r2SCAN meta-GGA gives the (10-12) surface of TaMo5HTe8 [P31] an E_surf of 0.43 J/m². r2SCAN meta-GGA gives Au₅MgBa₃ [P6₃/mcm] a net magnetization of 0.00 Bohr magnetons per atom. r2SCAN meta-GGA gives LaAlN2 [I-42d] a net magnetization of 0.00 Bohr magnetons per atom. DFT (PBEsol) gives Ga₄Ir₄Cs [P4/mmm] a compression modulus of 52 GPa. r2SCAN meta-GGA predicts that the GaFe (101̄0) surface [R3̄m] has a work function φ of 4.51 eV. HSE06 hybrid DFT gives Ti₂Ba₂₅Cs₂O₂₈ [P4mm] a computed band gap Eg of 0.00 eV. RPBE gives the (0001) surface of Sc2MgMn2Ni2Cu2Sb5 [R3m] an energy of nitrogen adsorption with the revised Perdew–Burke–Ernzerhof (RPBE) functional of 0.43 eV. r2SCAN meta-GGA predicts that Ti₈Ga₂C₄Bi₃ [R3m] has a volume per atom of 17.6 Å3/atom. r2SCAN meta-GGA predicts that the (111) surface of ZrCoBi [F-43m] (no spin) (remark: may be polar) has an E_surf of 1.69 J/m². band alignment in G0W0 (on r²SCAN's bands) gives the (100) surface of SrSeO3 [Pnma] an ionisation energy of the most stable surface (G₀W₀) of 7.41 eV and a one-shot GW electron affinity at the most stable facet of 0.79 eV. r²SCAN+rVV10 predicts that InMg₆LiTe₈ [Imm2] has an enthalpy of formation of -0.94 eV per atom. derived from HSE06, and from the study of a defect (r²SCAN, against HSE06's band edges) gives a Hᵢ center in barium metasilicate [P2₁2₁2₁] a H⁺ formation energy at the hydrogen donor level of 1.99 eV. a learned potential, on a structure that the potential relaxed and DFT didn't predicts that Zr₂SiPSe₂ [P4̄m2] has a volume of the MLFF-optimized structure without DFT optimization of 17.99 Å3/atom, an E_f (MLIP energy and geometry, not DFT-relaxed) of -1.281 eV per atom and a MLIP energy above competing phases (MLIP-relaxed structure, no DFT relaxation) of -8 meV/atom. r2SCAN meta-GGA gives the Al₄ThC₄ (1 3 0) surface [I4/m] an ionization potential of 4.24 eV. r2SCAN meta-GGA predicts that In₃Pt₃Ni₂Zr₅Sb₂ [C2] has a computed band gap Eg of 0.00 eV. DFT (PBEsol) gives KSr2Si2PN6 [P21/c] a surface energy weighted by Wulff facet area fractions of 0.54 J/m², an area fraction of the dominant facet family in the Wulff shape of 75 %, a flatness of the minimum-surface-energy crystal shape of 5.54, a Wulff shape elongation of 1.03, a sphericity (Wulff construction) of 0.58 and a formation energy E_f of 5 nm NPs of -0.999 eV per atom. r2SCAN meta-GGA predicts that HfSeS [P3̄m1] has a volume per atom of 24.9 Å3/atom. r2SCAN meta-GGA gives the (110) surface of GaAl4Cr2V5O18 [P-1] an E_surf of 1.52 J/m². HSE06 hybrid DFT predicts that ZnCuLiGeS₄ [I4̄] has a net magnetization of 0.00 Bohr magnetons per atom. HSE06 hybrid DFT gives Hg₂CuPCl₂ [I4̄2d] an enthalpy of formation of -0.49 eV per atom. r²SCAN+rVV10 predicts that lead chloride iodide [Pnma] has an enthalpy of formation of -1.10 eV per atom. r²SCAN+U ΔSCF, scaled to measurement predicts that BaMgSiO4 [P63] has a predicted lowest Ce³⁺ 4f → 5d excitation energy of 3.75 eV. r2SCAN meta-GGA gives GeSi2 [Imma] a compression modulus of 89 GPa. HSE06 hybrid DFT predicts that RbNbO3 [P4mm] has a computed band gap Eg of 3.10 eV.